DFT results

Crystal  Symmetry  Case  Theory  Energy of formation [eV]
TiTcPtAl  F-43m  neutral Ti-on-Pt antisite, 32-atom cell, from the pure elements  GGA-PBEsol  2.02
Ru3RhPt2  P3m1  neutral Pt vacancy (next to 9 Pt and 3 Ru), 54-atom cell, from the pure elements  GGA-PBEsol  1.17
BaIrRhP2  I-4m2  neutral Ir-on-Rh antisite, 25-atom cell, from the pure elements  r2SCAN+SOC  0.39
ZrLi₂Rb₂Te₄  C2  neutral lithium vacancy (site 2 of 2), pure-element reservoirs, 36-atom supercell  r²SCAN  2.77